Computed values

At the GLLB-SC level, BaSr2Ti3O9 (space group P4/mmm) (+2% biaxial strain in the (100) plane) shows a theoretical minimum direct band gap of 3.970 eV.
According to DFT-PBEsol, Pd2Co2Fe7Mn3 (space group P4mm) (on the lattice of Mn3Fe7Pt2Pd2) has a ⟨d_NN⟩ (Co site, 12-fold coordination) of 2.525 Å.